compound & case & theory & remark & lowest segregation energy, referenced to a substitutional site in bulk RuAl (negative values favour segregation) [eV] \\
\hline
Zn-for-Ru substitution at the Σ5 (310)[001] symmetric tilt grain boundary in RuAl of CsCl type & 1 solute atom per 0.84 nm² & DFT (PBEsol) & not checked against measurements & -0.59 \\